Simulation summary

With DFT (PBEsol), we obtain for a (110) slab of rock-salt sodium bromide (film thickness 12.5 Å) an average nearest-neighbor distance of 2.895 angstrom, a slab thickness d between the centres of the outermost atoms of 10.60 angstrom and a shortest nearest-neighbor distance of 2.845 angstrom.

With DFT (PBEsol), we obtain for a (112̄0) slab of Hg1 Mg1 O2 (space group P3m1) (film thickness 5.1 Å) an average nearest-neighbor distance of 1.954 angstrom, a slab thickness d between the centres of the outermost atoms of 3.631 angstrom and a shortest nearest-neighbor distance of 1.876 angstrom.

With PBE+D3(BJ), we obtain for a sheet of Janus SnSSe (space group P3m1) (3 layers) an average nearest-neighbor distance of 2.642 angstrom, an out-of-plane distance between the outermost atoms of 14.96 angstrom and an avg. interlayer spacing of 5.939 angstrom.

With DFT (PBE), we obtain for a (112̄0) slab of N1 Ru2 (space group R3̄m) (film thickness 5.5 Å) an average nearest-neighbor distance of 1.881 angstrom, a slab thickness d between the centres of the outermost atoms of 6.130 angstrom and a shortest nearest-neighbor distance of 1.820 angstrom.

Calculations on a (101̄0) slab of cesium graphite (space group P6/mmm) (film thickness 4.3 Å) with DFT (PBEsol) yield an average nearest-neighbor distance of 1.487 angstrom, a slab thickness d between the centres of the outermost atoms of 3.584 angstrom and a shortest nearest-neighbor distance of 1.242 angstrom.

With DFT (PBEsol), we obtain for the (010) surface of TiNbO4 (space group Cmmm) (6.8 Å film) an average nearest-neighbor distance of 1.906 angstrom, a slab thickness d between the centres of the outermost atoms of 6.211 angstrom and a shortest nearest-neighbor distance of 1.852 angstrom.

Calculations on a (11-20) film of MgZnO2 (about 8 Å thick ({110} on the underlying cubic axes), with Ge for the outermost Mg) with DFT (PBEsol) yield an average nearest-neighbor distance of 1.978 angstrom, an out-of-plane distance between the outermost atoms of 6.187 angstrom and a distance from a substituted site to the nearest host atom in the film of 2.010 angstrom.

Calculations on a (0001) slab of Mn3 Sn1 (space group P6₃/mmc) (film thickness 6.4 Å) with DFT (PBEsol) yield an average nearest-neighbor distance of 2.531 angstrom, a slab thickness d between the centres of the outermost atoms of 4.736 angstrom and a shortest nearest-neighbor distance of 2.476 angstrom.

Calculations on a (110) slab of Cd1 O2 Pd1 (space group Pmna) (film thickness 3.5 Å) with DFT (PBE) yield an average nearest-neighbor distance of 2.017 angstrom, a slab thickness d between the centres of the outermost atoms of 2.123 angstrom and a shortest nearest-neighbor distance of 1.980 angstrom.

Calculations on a film with its surfaces parallel to the (101̄0) planes of zinc (about 12 Å thick, with silver in place of the outermost zinc) with DFT (PBE) yield an average nearest-neighbor distance of 2.656 angstrom and an out-of-plane distance between the outermost atoms of 10.01 angstrom.

With DFT (PBEsol), we obtain for the (11-20) surface of TiTaC2 (space group R-3m) (9.3 Å film) an average nearest-neighbor distance of 2.125 angstrom, a slab thickness d between the centres of the outermost atoms of 7.741 angstrom and a shortest nearest-neighbor distance of 2.049 angstrom.

With DFT (PBEsol), we obtain for a film with its surfaces parallel to the (101̄0) planes of niobium mononitride (about 10 Å thick, with tantalum in place of the outermost niobium) an average nearest-neighbor distance of 2.146 angstrom, an out-of-plane distance between the outermost atoms of 8.992 angstrom and a distance from a substituted site to the nearest host atom in the film of 2.104 angstrom.

With DFT (PBEsol), we obtain for a (112̄0) slab of geikielite (magnesium metatitanate) (space group R3̄) (film thickness 5.1 Å) an average nearest-neighbor distance of 1.882 angstrom, a slab thickness d between the centres of the outermost atoms of 4.194 angstrom and a shortest nearest-neighbor distance of 1.804 angstrom.

Calculations on a (101̄0) slab of manganese(II) selenide (space group P6₃/mmc) (film thickness 13.1 Å) with DFT (PBEsol) (remark: not the ground state) yield an average nearest-neighbor distance of 2.583 angstrom, a slab thickness d between the centres of the outermost atoms of 12.02 angstrom and a shortest nearest-neighbor distance of 2.578 angstrom.

Calculations on a (112̄0) slab of As1 Ga1 In1 N1 (space group R3m) (film thickness 7.6 Å) with DFT (PBE) yield an average nearest-neighbor distance of 2.104 angstrom, a slab thickness d between the centres of the outermost atoms of 6.793 angstrom and a shortest nearest-neighbor distance of 1.873 angstrom.

Calculations on a (100) slab of B2 Ga1 N3 (space group Imm2) (film thickness 4.1 Å) with r2SCAN meta-GGA yield an average nearest-neighbor distance of 1.554 angstrom, a slab thickness d between the centres of the outermost atoms of 2.895 angstrom and a shortest nearest-neighbor distance of 1.445 angstrom.

With DFT (PBEsol), we obtain for the (11-20) surface of Si2CGe (space group R3m) (8.4 Å film) an average nearest-neighbor distance of 2.018 angstrom, a slab thickness d between the centres of the outermost atoms of 8.273 angstrom and a shortest nearest-neighbor distance of 1.831 angstrom.

With r2SCAN meta-GGA, we obtain for a (111) slab of fluorite cadmium(II) fluoride (space group Fm3̄m) (film thickness 12.5 Å) an average nearest-neighbor distance of 2.341 angstrom, a slab thickness d between the centres of the outermost atoms of 10.96 angstrom and a shortest nearest-neighbor distance of 2.341 angstrom.

Calculations on a (110) slab of 3C-gallium(III) phosphide (film thickness 9.6 Å) with DFT (PBEsol) yield an average nearest-neighbor distance of 2.335 angstrom, a slab thickness d between the centres of the outermost atoms of 8.097 angstrom and a shortest nearest-neighbor distance of 2.316 angstrom.

With DFT (PBEsol), we obtain for a (010) slab of Si4 Ta1 Ti1 (space group Amm2) (film thickness 5.3 Å) an average nearest-neighbor distance of 2.490 angstrom, a slab thickness d between the centres of the outermost atoms of 3.834 angstrom and a shortest nearest-neighbor distance of 2.390 angstrom.

Calculations on the (110) surface of Rb2NiF6 (space group Fm-3m) (11.9 Å film) with DFT (PBEsol) yield an average nearest-neighbor distance of 2.034 angstrom, a slab thickness d between the centres of the outermost atoms of 11.26 angstrom and a shortest nearest-neighbor distance of 1.779 angstrom.

With DFT (PBE), we obtain for a (010) slab of As6 Ga5 In1 (space group Cm) (film thickness 6.2 Å) an average nearest-neighbor distance of 2.503 angstrom, a slab thickness d between the centres of the outermost atoms of 4.853 angstrom and a shortest nearest-neighbor distance of 2.477 angstrom.

Calculations on the (101) surface of CoNiSi4 (space group P4/mmm) (9.2 Å film) with DFT (PBEsol) yield an average nearest-neighbor distance of 2.289 angstrom, a slab thickness d between the centres of the outermost atoms of 7.620 angstrom and a shortest nearest-neighbor distance of 2.262 angstrom.

Calculations on a nanosheet of Mo3 Te8 W1 with DFT (PBE) yield an average nearest-neighbor distance of 2.744 angstrom, an out-of-plane distance between the outermost atoms of 4.148 angstrom, a unit cell dimension a of 6.936 angstrom, a lattice parameter b of 12.69 angstrom, an average distance from Mo to its 8 nearest neighbors of 2.796 angstrom and an average distance from W to its 8 nearest neighbors of 2.796 angstrom.

With DFT (PBE), we obtain for a (112̄0) slab of Au1 Na1 Te1 (space group P6₃/mmc) (film thickness 7.1 Å) an average nearest-neighbor distance of 2.789 angstrom, a slab thickness d between the centres of the outermost atoms of 5.294 angstrom and a shortest nearest-neighbor distance of 2.627 angstrom.

With DFT (PBE), we obtain for a film with its surfaces parallel to the (112̄0) planes of Ga2 Y1 (about 13 Å thick, with lithium in place of the outermost gallium) an average nearest-neighbor distance of 2.697 angstrom, an out-of-plane distance between the outermost atoms of 11.61 angstrom and a distance from a substituted site to the nearest host atom in the film of 2.718 angstrom.

Calculations on a film with its surfaces parallel to the (110) planes of Au1 Cu1 (about 10 Å thick, with titanium in place of the outermost gold) with DFT (PBE) yield an average nearest-neighbor distance of 2.674 angstrom and a distance from a substituted site to the nearest host atom in the film of 2.696 angstrom.

Calculations on a sheet of HfZrS2Se2 (space group Cm) (2 layers) with PBE+D3(BJ) yield an average nearest-neighbor distance of 2.583 angstrom, an out-of-plane distance between the outermost atoms of 8.985 angstrom and an avg. interlayer spacing of 5.932 angstrom.

Calculations on a (010) slab of Ge1 Ta2 Te1 (space group Imm2) (film thickness 5.4 Å) with DFT (PBEsol) yield an average nearest-neighbor distance of 2.651 angstrom, a slab thickness d between the centres of the outermost atoms of 4.077 angstrom and a shortest nearest-neighbor distance of 2.507 angstrom.

Calculations on a nanosheet of vanadium(III) oxide chloride (space group Pmmn) (2 monolayers) with PBE+D3(BJ) yield an average nearest-neighbor distance of 2.082 angstrom, an out-of-plane distance between the outermost atoms of 13.03 angstrom and an avg. interlayer spacing of 7.847 angstrom.

Calculations on a (100) slab of D022 titanium trialuminide (film thickness 9.6 Å) with DFT (PBE) yield an average nearest-neighbor distance of 2.722 angstrom, a slab thickness d between the centres of the outermost atoms of 7.798 angstrom and a shortest nearest-neighbor distance of 2.703 angstrom.

With DFT (PBE), we obtain for a (110) slab of zinc-blende indium(III) arsenide (space group F4̄3m) (film thickness 10.9 Å) an average nearest-neighbor distance of 2.665 angstrom, a slab thickness d between the centres of the outermost atoms of 9.252 angstrom and a shortest nearest-neighbor distance of 2.646 angstrom.